Calculated properties

According to r2SCAN ΔSCF on r2SCAN+rVV10 geometries, a surface O atom (bonded to 3 Hf, and to Zr of the adsorbate; 0.4 Å below the adsorbate-free surface's top heavy atom) beside intact adsorbed ZrCl4 on pristine monoclinic HfO₂(1̄11) (surface coverage 0.76 nm⁻²) (remark: its lab check passed, but had no case like this; partly dissociated, with a bond stretched by over 18%) has a BE(O 1s) relative to E_vac of the surface prior to adsorption (single-line experimental calibration) of 535.66 eV, a ΔEB(O 1s) relative to the substrate line of 0.18 eV, an initial-state term of ΔEB(O 1s) relative to the substrate line of 0.17 eV and a final-state (screening) contribution to the O 1s binding energy shift from the substrate line of 0.01 eV.
At the r2SCAN ΔSCF on r2SCAN+rVV10 geometries level, a surface O atom (bonded to 2 Si; 2.4 Å below the surface's top heavy atom; one of 8 alike) of (101) surface of α-cristobalite SiO₂ with Si-CH₃ groups at a coverage of 4.9 nm⁻² (remark: its lab check passed, but had no case like this) shows an O 1s XPS binding energy on the vacuum scale with single-line experimental calibration of 536.92 eV, a ΔEB(O 1s) relative to the substrate line of 0.10 eV, an initial-state term of ΔEB(O 1s) relative to the substrate line of 0.02 eV and a final-state (screening) contribution to the O 1s binding energy shift from the substrate line of 0.08 eV.
According to PBEsol ΔSCF on r2SCAN+rVV10 geometries, an O atom (bonded to C) of intact adsorbed CoCp(CO)2 on amorphous Al2O3 with 7.2 OH per nm² (coverage 0.90 per nm²) (remark: its lab check passed, but had no case like this; one small patch, and a learned potential made the glass; the surface is metastable, as it has a lower form) has a BE(O 1s) relative to E_vac of the surface prior to adsorption (single-line experimental calibration) of 539.11 eV and a ΔEB(O 1s) relative to the substrate line of 3.06 eV.